{"formula": "Bi2TeS2", "sg": "R3m", "case": "S vacancy, site 3a at 0 0 0.83, in the growth that favours it most", "xc": "r2SCAN+rVV10 with HSE06 band edges", "remark": "further charges may be stable", "energy of formation for net charge +2 with the electron chemical potential at the VBM [eV]": -0.83, "energy of formation for net charge +1 with the electron chemical potential at the VBM [eV]": 0.31, "energy of formation for net charge 0 with the electron chemical potential at the VBM [eV]": 1.08}
{"formula": "Ga4SnS7", "sg": "Pc", "case": "Sb on Sn's site, in the growth that favours it most", "xc": "r2SCAN with HSE06 band edges", "formation energy (EF = Eg/2) [eV]": 0.47}
{"formula": "(112̄1) TmRhSn surface", "sg": "P6̄2m", "case": "Rh-terminated, with Sn beneath and, on the other side, terminated by 2 Rh, with 2 Tm beneath", "xc": "r2SCAN meta-GGA", "mean E_surf [J m-2]": 1.24, "mean tensile surface stress averaged over in-plane directions [N/m]": 1.7}
{"formula": "(101̄0) ordered Mg₀.₅Hg₀.₅S surface", "sg": "P3m1", "case": "terminated by half a layer of MgS, with HgS beneath, from the bulk band edges", "xc": "HSE06 hybrid DFT", "ionisation energy [eV]": 6.26}
{"formula": "LaBiCu₂O₂Se₂", "sg": "P4mm", "case": "Ni atom occupying a Cu lattice site, in the growth limit that most favours this defect", "xc": "r2SCAN with HSE06 band edges", "energy of formation for net charge +1 with the electron chemical potential at the VBM [eV]": -0.07, "energy of formation for net charge 0 with the electron chemical potential at the VBM [eV]": 0.76, "energy of formation for net charge -1 with the electron chemical potential at the VBM [eV]": 2.06}
{"formula": "(0001) Ga₂Al₄O₉ surface", "sg": "P3̄c1", "case": "Al-terminated, with 3 O and Al beneath, from the bulk band edges", "xc": "HSE06 hybrid DFT", "electron affinity χ [eV]": 0.90}
{"formula": "Sc5TiCu6", "sg": "Immm", "case": "neutral Cu vacancy, site 8l at 0 0.27 0.16, Cu-rich", "xc": "r2SCAN meta-GGA", "formation energy E_f [eV]": 1.16}
{"formula": "(103) ZrGa surface", "sg": "I4₁/amd", "case": "Zr-terminated, with Zr and 2 Ga beneath", "xc": "r2SCAN meta-GGA", "specific surface energy [J m-2]": 2.25}